First-principles data

formula	space group	case	method	remark	calculated smallest direct gap [eV]	measured
In2Sc2P3F3	C2, #5	uniaxial [010] strain of +1.5%	evGW0@r²SCAN	-	1.710	-
ordered Sr0.8Ba0.2O	I4/m, #87	-	B1WC	-	3.844	-
ordered Hg0.75Cd0.25S0.5Se0.5	Cmm2, #35	same cell size and shape as Hg3ZnS2Se2	B1WC	doubtful: the gap is so narrow that the bands may be crossed or inverted	0.144	-
NbLiF6	R-3, #148	-	r²SCAN	-	6.041	-
Bi2S3	Pccn	+2.4% biaxial strain in the (001) plane	HSE	-	2.551	Bi2S3 (Pnma): smallest direct gap 1.7 eV (electrodeposited film)
Al3In3As4P2	Cm, #8	at a pressure of 1.5 GPa	r²SCAN	-	1.484	-
ScBi2S4Cl	C2/m, #12	-	DSH	-	2.999	-
Hg2Mg5Se7	R3m, #160	-	HSE	-	1.493	-
C5FeO5	C2/c, #15	-	HSE06+D3	-	4.938	-
C7H8Cl2O4	C2, #5	at a pressure of 2 GPa	rev-vdW-DF2	-	3.481	-
SrCa2MoN4	Pmn21	-	HSE	-	3.736	-
C6H6BFO2	P21/c	+2% biaxial strain in the (010) plane, other dimensions held	rVV10	-	3.752	-